{"compound": "LaRhGa", "space_group": "P4/nmm, No. 129", "method": "DFT-r2SCAN", "near-Fermi-level density of states (DOS, window half-width ≈ 0.4 eV) [states/eV per atom]": 0.677}
{"compound": "Mn2CuGe", "space_group": "P4/mmm", "method": "DFT-PBEsol", "near-Fermi-level density of states (DOS, window half-width ≈ 0.4 eV) [states/eV per atom]": 0.634, "spin polarization ratio near the Fermi energy [%]": -8.73, "largest on-site spin moment [Bohr magnetons]": 2.509}
{"compound": "Sn2GeSi", "space_group": "P-3m1", "method": "DFT-HSE06", "near-Fermi-level density of states (DOS, window half-width ≈ 0.4 eV) [states/eV per atom]": 0.166}
{"compound": "Fe7Ir", "space_group": "I4/mmm, No. 139", "system": "V_Fe[0] (site 2 of 3), 32-atom host supercell", "method": "MS0", "near-Fermi-level density of states (DOS, window half-width ≈ 0.4 eV) [states/eV per atom]": 0.788, "spin polarization ratio near the Fermi energy [%]": -5.90, "M_tot per cell [Bohr magnetons]": 73.25, "largest on-site spin moment [Bohr magnetons]": 2.839}
{"compound": "orthorhombic PtSi", "space_group": "Pnma", "method": "HISS", "near-Fermi-level density of states (DOS, window half-width ≈ 0.4 eV) [states/eV per atom]": 0.176}
{"compound": "Cu11Ga3", "space_group": "Pm", "system": "neutral Cu vacancy (site 3 of 6), 28-atom cell", "method": "DFT-PBEsol", "near-Fermi-level density of states (DOS, window half-width ≈ 0.4 eV) [states/eV per atom]": 0.308}
{"compound": "Ba2Pd4ZnAs3", "space_group": "P-4m2", "method": "r²SCAN-L", "near-Fermi-level density of states (DOS, window half-width ≈ 0.4 eV) [states/eV per atom]": 0.506}
{"compound": "VFe6Ga", "space_group": "P4/mmm, No. 123", "system": "Zn_Ga, 1/4 substitution", "method": "r²SCAN+rVV10", "remark": "doubtful", "near-Fermi-level density of states (DOS, window half-width ≈ 0.4 eV) [states/eV per atom]": 0.576, "spin polarization ratio near the Fermi energy [%]": -25.69, "M_tot per cell [Bohr magnetons]": 52.27, "largest on-site spin moment [Bohr magnetons]": 2.699}
{"compound": "Zr4In2AlGa", "space_group": "P4/mmm, No. 123", "method": "DFT-PBEsol", "near-Fermi-level density of states (DOS, window half-width ≈ 0.4 eV) [states/eV per atom]": 0.622, "mixing energy relative to Zr2InAl and Zr2InGa in the P4/mmm structure [meV/atom]": 3.360}
{"compound": "LaPt6Ga4", "space_group": "P-6m2, No. 187", "system": "La_Ga[0] (9-fold site), 33-atom host supercell", "method": "r²SCAN+SOC", "near-Fermi-level density of states (DOS, window half-width ≈ 0.4 eV) [states/eV per atom]": 0.363}
{"compound": "TiNi3Ge2", "space_group": "P63/mmc, No. 194", "system": "Si_Ge, 1/12 substitution", "method": "DFT-HSE06", "near-Fermi-level density of states (DOS, window half-width ≈ 0.4 eV) [states/eV per atom]": 0.485}
{"compound": "CoHfF6", "space_group": "Fm-3m", "system": "neutral Co vacancy, 32-atom cell", "method": "DFT-r2SCAN", "remark": "doubtful", "near-Fermi-level density of states (DOS, window half-width ≈ 0.4 eV) [states/eV per atom]": 0.381}
{"compound": "Mo2Zn9Al3", "space_group": "P-3m1, No. 164", "system": "Al_Zn[0] (next to 2 Al, 2 Mo and 6 Zn), 42-atom host supercell", "method": "DFT-HSE06", "near-Fermi-level density of states (DOS, window half-width ≈ 0.4 eV) [states/eV per atom]": 0.245}
{"compound": "Y3NiAl3", "space_group": "P-1, No. 2", "method": "DFT-PBEsol", "near-Fermi-level density of states (DOS, window half-width ≈ 0.4 eV) [states/eV per atom]": 0.854}
{"compound": "La5Ag2Sb", "space_group": "I4/mcm, No. 140", "system": "N_i[0], 32-atom host supercell", "method": "MS1", "near-Fermi-level density of states (DOS, window half-width ≈ 0.4 eV) [states/eV per atom]": 1.105}
{"compound": "V3WO8", "space_group": "Immm, No. 71", "method": "WC", "near-Fermi-level density of states (DOS, window half-width ≈ 0.4 eV) [states/eV per atom]": 0.459, "spin polarization ratio near the Fermi energy [%]": 83.18, "largest on-site spin moment [Bohr magnetons]": 1.581}
{"compound": "Mg3La3PdAu2", "space_group": "P31m, No. 157", "method": "DFT-HSE06", "near-Fermi-level density of states (DOS, window half-width ≈ 0.4 eV) [states/eV per atom]": 0.723}
{"compound": "Ca3GaO", "space_group": "Pm-3m, No. 221", "system": "Cd_Ga, 1/8 substitution", "method": "r²SCAN+SOC", "near-Fermi-level density of states (DOS, window half-width ≈ 0.4 eV) [states/eV per atom]": 0.519}
{"compound": "Hf2ZnC", "space_group": "P21/m, No. 11", "system": "V_C[0], 32-atom host supercell", "method": "DFT-r2SCAN", "near-Fermi-level density of states (DOS, window half-width ≈ 0.4 eV) [states/eV per atom]": 0.445}
{"compound": "La3YSb4", "space_group": "Cmmm, No. 65", "system": "V_Y[0], 32-atom host supercell", "method": "DFT-PBEsol", "near-Fermi-level density of states (DOS, window half-width ≈ 0.4 eV) [states/eV per atom]": 0.466}
{"compound": "TiRh3", "space_group": "Pm-3m, No. 221", "system": "Cu_Rh, 1/24 substitution", "method": "r²SCAN-L", "near-Fermi-level density of states (DOS, window half-width ≈ 0.4 eV) [states/eV per atom]": 0.872}
{"compound": "TiPt4Se8Te2", "space_group": "P3m1, No. 156", "system": "Se_Pt[0] (site 3 of 4), 45-atom host supercell", "method": "r²SCAN+D3(BJ)", "near-Fermi-level density of states (DOS, window half-width ≈ 0.4 eV) [states/eV per atom]": 0.314, "spin polarization ratio near the Fermi energy [%]": 8.38, "M_tot per cell [Bohr magnetons]": 0.301, "largest on-site spin moment [Bohr magnetons]": 0.113}
{"compound": "La4Ni3O8", "space_group": "Fmmm, No. 69", "system": "Cl_O (site 1 of 3), 1/16 substitution", "method": "DFT-r2SCAN", "near-Fermi-level density of states (DOS, window half-width ≈ 0.4 eV) [states/eV per atom]": 0.082, "spin polarization ratio near the Fermi energy [%]": 31.68, "largest on-site spin moment [Bohr magnetons]": 0.867}
{"compound": "C15 Laves phase TaV2", "system": "Au_V, 1/16 substitution", "method": "r²SCAN+SOC", "near-Fermi-level density of states (DOS, window half-width ≈ 0.4 eV) [states/eV per atom]": 0.700}
{"compound": "HfPo", "space_group": "P63/mmc, No. 194", "system": "V_Po[0], 36-atom host supercell", "method": "DFT-PBEsol", "near-Fermi-level density of states (DOS, window half-width ≈ 0.4 eV) [states/eV per atom]": 0.535}
{"compound": "PtAgBi2", "space_group": "P-3m1, No. 164", "method": "DFT-r2SCAN", "near-Fermi-level density of states (DOS, window half-width ≈ 0.4 eV) [states/eV per atom]": 0.361}
{"compound": "Sc2ZrIr9", "space_group": "P4/mmm, No. 123", "method": "DFT-HSE06", "near-Fermi-level density of states (DOS, window half-width ≈ 0.4 eV) [states/eV per atom]": 0.669}
{"compound": "W3Ni2N", "space_group": "P4132", "method": "DFT-r2SCAN", "near-Fermi-level density of states (DOS, window half-width ≈ 0.4 eV) [states/eV per atom]": 0.550}
{"compound": "NiAl", "space_group": "I41/amd, No. 141", "system": "Pt_Ni, 1/18 substitution", "method": "vdW-DF2", "near-Fermi-level density of states (DOS, window half-width ≈ 0.4 eV) [states/eV per atom]": 0.274}
{"compound": "L12 FePt3", "space_group": "Pm-3m", "system": "Rh substituting for Fe, 1 in 8", "method": "r²SCAN+rVV10", "remark": "not the ground state; doubtful", "near-Fermi-level density of states (DOS, window half-width ≈ 0.4 eV) [states/eV per atom]": 0.823, "spin polarization ratio near the Fermi energy [%]": -19.11, "M_tot per cell [Bohr magnetons]": 32.1, "largest on-site spin moment [Bohr magnetons]": 3.601}
{"compound": "SrMgPd2Ga", "space_group": "I-4m2", "method": "MS-B86bl", "near-Fermi-level density of states (DOS, window half-width ≈ 0.4 eV) [states/eV per atom]": 0.444}
{"compound": "Cu3AsS4", "space_group": "I-42m", "system": "Pt substituting for As, 1 in 4", "method": "DFT-HSE06", "near-Fermi-level density of states (DOS, window half-width ≈ 0.4 eV) [states/eV per atom]": 0.107}